DFT results

Compound; Case; Functional; Remark; Result
elementary step AlH(CH3)2* → Al(CH3)2* + H* on RhAl(110) (Al/Rh termination, Rh precoverage 15.8 nm⁻²); lateral cell area: 1.01 nm²; RPBE//rev-vdW-DF2; the top lies below the separated reactants or products; energy of the activated complex relative to the reactant in the gas phase -2.18 eV
the reaction Rh(acac)(cod)* → Rh(cyclo[CH2CH2CHCHCH2CHCHCH])(acac)* + H* on Rh(111) precovered with 4.5 C2H5 per nm²; 1.57 nm² cell, acac: acetylacetonate, cod: 1,5-cyclooctadiene; optB88-vdW//rev-vdW-DF2; "the same calculation in rev-vdW-DF2 missed its lab check on clean surfaces' barriers; any barrier to entering the layer is left out"; energy of the activated complex relative to the reactant in the gas phase -0.11 eV
reaction Co(acac)3* → Co(acac)2* + acac* on Si-terminated CoSi2(111) precovered with 16.1 Si per nm²; 1.49 nm² cell, acac: acetylacetonate; RPBE//rev-vdW-DF2; "the barrier may be far too high, as the path may not begin at the reactant's lowest pose; DFT didn't follow the whole path"; energy of the activated complex relative to the reactant in the gas phase 1.93 eV
reaction NiCp(NO)* → Ni(Cp)* + NO* on Ni/Si-terminated NiSi(111) precovered with 5.2 CH3 per nm²; lateral cell area: 1.16 nm²; optB88-vdW//rev-vdW-DF2; "the same calculation in rev-vdW-DF2 missed its lab check on clean surfaces' barriers; the layer rearranges into a higher form than its reference, and a lower one may exist"; "energy of the activated complex relative to the reactant in the gas phase -0.59 eV; transition-state energy relative to that on the clean surface, both referenced to the gas phase 1.98 eV"
reaction Ir(EtCp)(chd)* → Ir(cyclo[CH2CHCHCHCHCH])(EtCp)* + H* on Ir(211) precovered with 7.7 O per nm²; 1.82 nm² cell, chd: 1,3-cyclohexadiene; r²SCAN+rVV10//rev-vdW-DF2; "the same calculation in rev-vdW-DF2 missed its lab check on clean surfaces' barriers; a lower path may have been missed"; energy of the activated complex relative to the reactant in the gas phase -3.20 eV
Si3H8(ads) → SiH3SiH2(ads) + SiH3(ads) on the Si-terminated (10-12) surface of NbSi2 at a N(CH3)2 precoverage of 3.9 nm⁻²; lateral cell area: 1.53 nm²; r²SCAN+rVV10//rev-vdW-DF2; "the same calculation in rev-vdW-DF2 missed its lab check on clean surfaces' barriers; the surface itself rearranges; the layer rearranges into a higher form than its reference, and a lower one may exist; any barrier to entering the layer is left out; only an estimate, as no saddle converged"; energy of the activated complex relative to the reactant in the gas phase 0.06 eV
the reaction Ti(CH3CH(CH3)O)4* → Ti(CH3CH(CH3)O)3* + CH3CH(CH3)O* on Si-terminated C54-TiSi2(111) precovered with 7.7 Cl per nm²; 1.82 nm² cell; optB88-vdW//rev-vdW-DF2; "the same calculation in rev-vdW-DF2 missed its lab check on clean surfaces' barriers; the surface itself rearranges; the layer rearranges into a higher form than its reference, and a lower one may exist; may include a further rebuilding of the surface; any barrier to entering the layer is left out"; energy of the activated complex relative to the reactant in the gas phase -0.26 eV
CH3CH2I* → CH2CH2I* + H* on Mo(110) precovered with 4.5 N(CH3)2/nm²; lateral cell area: 1.12 nm²; RPBE//rev-vdW-DF2; "the layer rearranges into a higher form than its reference, and a lower one may exist; a lower path, on which other bonds change too, may exist; a reactant or product has no intact minimum"; energy of the activated complex relative to the reactant in the gas phase 1.83 eV
reaction Rh(CH2CHCH2)(CO)2* → Rh(CH2CHCH2)(CO)* + CO* on Si-terminated MnP-type RhSi(011) (axes b < a < c) precovered with 7.6 CH3 per nm²; lateral cell area: 1.58 nm²; rev-vdW-DF2; "this method missed its lab check on clean surfaces' barriers; the barrier may be far too high, as the path may not begin at the reactant's lowest pose; the layer rearranges into a higher form than its reference, and a lower one may exist; the search may have missed a lower arrangement of the layer"; energy of the activated complex relative to the reactant in the gas phase 0.02 eV
surface reaction SiHCl3* → SiCl3* + H* over CoSi(100) (Co/Si termination) at an iPr-amd coverage of 1.3 per nm²; 1.56 nm² cell, iPr-amd: N,N'-diisopropylacetamidinate; optB88-vdW//rev-vdW-DF2; "the same calculation in rev-vdW-DF2 missed its lab check on clean surfaces' barriers; any barrier to entering the layer is left out"; energy of the activated complex relative to the reactant in the gas phase -0.09 eV
reaction N2H4* → 2 NH2* on Ru(10-15) precovered with 1.2 dmbd per nm²; 1.69 nm² cell, dmbd: 2,3-dimethylbutadiene; optB88-vdW//rev-vdW-DF2; "the same calculation in rev-vdW-DF2 missed its lab check on clean surfaces' barriers; any barrier to entering the layer is left out"; energy of the activated complex relative to the reactant in the gas phase -1.46 eV
AlCl3(ads) → AlCl2(ads) + Cl(ads) over Cp-precovered (3.7 per nm²) Al/Ni-terminated NiAl(110); lateral cell area: 1.64 nm²; rev-vdW-DF2; "this method missed its lab check on clean surfaces' barriers; the saddle has no imaginary mode on a rigid slab; any barrier to entering the layer is left out"; energy of the activated complex relative to the reactant in the gas phase -0.01 eV